Simulation summary

r²SCAN predicts that In2Sb2Se3Te3 (space group Imm2) (-2% uniaxial strain along [001]) has a lattice constant a of 4.291 Å, a lattice constant b of 5.996 Å, a lattice constant c of 21.99 Å, a density of 6.415 g/cm³, a mean distance to the nearest neighbour of 2.912 Å and a shortest distance from Te to its first shell of neighbours of 2.997 Å.
Experiment gives AlNb2C (P63/mmc) at ambient pressure a = 3.107, c = 13.888 Å (polycrystal, aluminium-poor samples) and a density of 6.34 g/cm³ (polycrystal). PBE gives AlNb2C MAX phase (space group P63/mmc, #194) (at 3 GPa) a lattice constant a of 3.100 Å, a lattice constant c of 13.87 Å, a density of 6.471 g/cm³ and a mean distance to the nearest neighbour of 2.348 Å.